When FrRb4Au5 [P4/mmm] is calculated with r2SCAN shifted to the HSE06 gap, the real part of the refractive index at 589 nm with the electric field perpendicular to c is 3.12 and the n_c(589 nm) is 3.27.
When Ho3CuSiSe7 [P6_3, #173] is calculated with r2SCAN shifted to the HSE06 gap, the real part of the refractive index at 589 nm with the electric field perpendicular to c is 3.04 and the n_c(589 nm) is 2.94.
When Li3LaSe3 [R-3] is calculated with r2SCAN shifted to the HSE06 gap, the real part of the refractive index at 589 nm with the electric field perpendicular to c is 2.33 and the n_c(589 nm) is 2.37.
We ran r2SCAN shifted to the HSE06 gap on Ag2ZnZr2F14 (silver zinc zirconium fluoride) [C2/m, #12] and found that its refractive index at 31° from [001] at a wavelength of 589 nm is 1.51, its refractive index for 589 nm light polarised parallel to the b-axis is 1.74 and its index of refraction at 589 nm along a principal axis tilted 30° from a is 2.10.
We ran r2SCAN shifted to the HSE06 gap on TlCoHfS3 [P21/m] and found that its index of refraction at 589 nm along a principal axis tilted 5° from a is 2.96, its refractive index at 589 nm approximately along c* is 3.11 and its refractive index for 589 nm light polarised parallel to the b-axis is 3.31.
We ran r2SCAN+U shifted to the HSE06 gap on La3MoO7 (lanthanum molybdenum oxide) [Pmn2_1, #31] and found that its RI at 589 nm (along a) is 2.30, its refractive index for 589 nm light polarised parallel to the b-axis is 1.18 and its n_c(589 nm) is 2.24.
We ran r2SCAN shifted to the HSE06 gap on Cs3Ba4(CO3)3F5 [P6_3mc, #186] and found that its real part of the refractive index at 589 nm with the electric field perpendicular to c is 1.61 and its n_c(589 nm) is 1.63.
When BaCo3O6 (barium cobalt oxide) [C2/m, #12] is calculated with r2SCAN+U shifted to the HSE06 gap, the refractive index along c* at a wavelength of 589 nm is 2.22, the refractive index for 589 nm light polarised parallel to the b-axis is 2.57 and the RI at 589 nm (along a) is 2.60.
When KAsO3 (potassium metaarsenate) [Pbcn, #60] is calculated with r2SCAN shifted to the HSE06 gap, the RI at 589 nm (along a) is 1.70, the refractive index for 589 nm light polarised parallel to the b-axis is 1.67 and the n_c(589 nm) is 1.63.
We ran r2SCAN+rVV10 shifted to the HSE06 gap on AgCuI2 (silver copper iodide) [Pmn2_1, #31] and found that its RI at 589 nm (along a) is 2.33, its refractive index for 589 nm light polarised parallel to the b-axis is 2.39 and its n_c(589 nm) is 2.36.
When NaSr2PuO6 (sodium strontium plutonium oxide) [P2_1/c, #14] is calculated with r2SCAN shifted to the HSE06 gap, the refractive index at 9° from [001] at a wavelength of 589 nm is 2.10, the refractive index for 589 nm light polarised parallel to the b-axis is 2.12 and the refractive index n for 589 nm light polarised nearly normal to the b–c plane is 2.13.
We ran r2SCAN+U+rVV10 shifted to the HSE06 gap on FeSn2(BO3)2 [C2/m] and found that its index of refraction at 589 nm along a principal axis tilted 36° from a is 2.16, its refractive index at 43° from [001] at a wavelength of 589 nm is 2.23 and its refractive index for 589 nm light polarised parallel to the b-axis is 2.62.